With HISS, we obtain for bismuth substituting for aluminum in alpha-Al2O3 [R-3c, no. 167] (spin state with total moment 0 μB for defect charge 0 and 1 μB for defect charge -1) a ΔQ (0/-1) of 3.86 amu^½ Å and a largest atom displacement on changing charge state, 0/-1 of 0.24 Å.

With HSE06, we obtain for the vacancy-phosphorus pair (V_Si–P_Si) in 4H-SiC (Si h site and Si k site, spin polarization 3 μB at q=0, 2 μB at q=-1, metastable atomic arrangement at q=-1) (remark: the spin is unsure) a ΔQ (0/-1) of 0.69 amu^½ Å and a largest atom displacement on changing charge state, 0/-1 of 0.07 Å.